{"compound": "Au7CdInGa2", "space_group": "C2", "method": "BEEF-vdW", "remark": "doubtful: it relaxed to a cell whose proportions differ from the given one's by over 8%", "ΔEf [eV atom⁻¹]": -0.11}
{"compound": "MgYCu4", "space_group": "F-43m", "method": "DFT-PBEsol", "ΔEf [eV atom⁻¹]": -0.24}
{"compound": "TaW2S4Se2", "space_group": "Cm", "system": "atomically thin sheet, 1 layer", "method": "DFT (r2SCAN)", "remark": "doubtful: it includes the strain energy of another functional's geometry", "ΔEf [eV atom⁻¹]": -0.90}
{"compound": "Ag2Pt2AlGa", "space_group": "Pm", "method": "hybrid DFT (HSE06)", "remark": "doubtful: it includes the strain energy of another functional's geometry", "ΔEf [eV atom⁻¹]": -0.50}
{"compound": "α-NaVO3", "space_group": "C2/c", "method": "r2SCAN+D3(BJ)", "ΔEf [eV atom⁻¹]": -2.50, "measured": "formation enthalpy = -1145.8 kJ/mol (298 K)"}
{"compound": "Zr2InGa2", "space_group": "P4/mbm", "method": "r2SCAN+SOC", "ΔEf [eV atom⁻¹]": -0.58}
{"compound": "Zr2NiAu3Al2", "space_group": "P3m1", "method": "hybrid DFT (HSE06)", "ΔEf [eV atom⁻¹]": -0.62}
{"compound": "Pd2Au2Cu", "space_group": "C2/m", "method": "hybrid DFT (HSE06)", "remark": "doubtful: it includes the strain energy of another functional's geometry", "ΔEf [eV atom⁻¹]": -0.16}